Compound	Theory	Remark	lg(k′/s⁻¹) at 200 °C and 100 Pa coreactant partial pressure, pseudo-first-order	lg(k′/s⁻¹) at 300 °C and 100 Pa coreactant partial pressure, pseudo-first-order	lg(k′/s⁻¹) at 400 °C and 100 Pa coreactant partial pressure, pseudo-first-order
gas-phase reaction Si3H8 + NH3 → SiH(SiH3)2(NH2) + H2	transition-state theory on PBE0-D3(BJ)	not checked against measurements; the barrier from the reactants' complex may be much higher	-13.3	-10.5	-8.6
the gas-phase reaction MoO2Cl2 + H2 → MoO2HCl + HCl	transition-state theory on r²SCAN-D4//PBE0-D3(BJ)	not checked against measurements	-11.7	-8.9	-7.0
the gas-phase reaction Mo(NtBu)2(StBu)2 + H2 → Mo(NtBu)2H(StBu) + tBuSH	transition-state theory on ωB97M-V//PBE0-D3(BJ)	not checked against measurements	-10.7	-8.1	-6.3
the gas-phase reaction WO2Br2 + NH3 → WO2Br(NH2) + HBr	transition-state theory on ωB97M(2)//PBE0-D3(BJ)	not checked against measurements; the barrier from the reactants' complex may be much higher	-5.4	-4.0	-3.0